amorphous In-Ga-Zn oxide (In:Ga:Zn = 1:1:4), Zn atom (bonded to 4 O at 1.89 to 2.03 Å), defect-free, quenched sample 6 by r2SCAN with semicore states (remark: such values missed their lab check; a learned potential made the glass) => C_Q(⁶⁷Zn) -19.1 MHz
amorphous Ga-Zn mixed oxide with a molar Ga-to-Zn ratio of 1:5, Zn atom (bonded to 4 O; 3.06 Å from the defect) at interstitial H (charge -1; as H on metal; nearest metals Zn at 1.7 Å, Ga at 1.8 Å, Zn at 2.2 Å, Zn at 3.0 Å and Zn at 3.1 Å) by HSE06 on r2SCAN geometries (remark: such values missed their lab check; a learned potential made the glass; usually not the lowest form at this charge) => C_Q(⁶⁷Zn) 14.7 MHz
amorphous 1:1:2 indium-gallium-zinc oxide, Zn atom (bonded to 4 O at 1.90 to 2.20 Å), quenched, defect-free, sample ID 8 by r2SCAN with semicore states (remark: such values missed their lab check; a learned potential made the glass; the sign means little, as η is near 1) => C_Q(⁶⁷Zn) 29.0 MHz
InGaZnO4 in the amorphous phase, Zn atom (bonded to 4 O; 3.77 Å from the defect) at an O vacancy (charge +2; the missing O was bonded to 3 In; nearest metals In at 2.1 Å, In at 2.2 Å, In at 2.4 Å, Ga at 3.2 Å and In at 3.3 Å) by HSE06 on r2SCAN geometries (remark: such values missed their lab check; a learned potential made the glass) => C_Q(⁶⁷Zn) -28.1 MHz